Computed values

With r²SCAN on HSE06 geometries, we obtain for interstitial H in MgO [Fm-3m] (charge 0, spin 1/2, about Td symmetry, nucleus: Mg with 1 H at 1.87 Å and 6 O at 2.08 to 2.19 Å, 1.87 Å from the atom with the most spin, mean of 4 alike) (remark: this charge is never the stable one) a ²⁵Mg quadrupolar coupling constant CQ of -1.53 MHz and a N↑ − N↓ in the atom's Voronoi cell of -0.001 electrons.

Calculations on Mg on Si's site in alpha-quartz SiO2 [P3221] (charge -1, spin 1/2, about C1 symmetry, nucleus: Mg with 4 O at 1.84 to 2.01 Å, part of the defect, 2.01 Å from the atom with the most spin) with DD-PBE0 on HSE06 geometries (remark: HSE06, which gave the structure, may spread the hole too far) yield a ²⁵Mg quadrupolar coupling constant CQ of 19.5 MHz and a N↑ − N↓ in the atom's Voronoi cell of -0.005 electrons.